At the rev-vdW-DF2 level, the reaction CH3C(CH)C(CH2)CH2* → CH3C(C)C(CH2)CH2* + H* on Ru(10-15) (remark: not checked against measurements) shows a reaction energy (each species adsorbed separately) of -0.64 eV.